Simulation summary

Formula, System, Theory, Remark, ΔG‡ at 80 °C (maximum rise in G from the reactants or any prior minimum) [kJ mol⁻¹], log10(k_Eyring/s⁻¹) per bond at 80 °C with 1 mol/L etchant
Ge–H bond cleavage by F⁻ in the germanium cluster model GeH(GeH3)2–H in aqueous solution, "no further explicit waters, etchant at 1 mol/L, direct path with no adduct", ωB97M-V/SMD//B3LYP-D4, "this method missed its lab check; the change with temperature is unreliable; rough, as its top isn't a saddle; with so few waters the separated reactants lie too high, so the etchant seems too reactive; ωB97M-V's barriers for Ge and SiGe are far above those from measured etch rates", 117.0, -4.4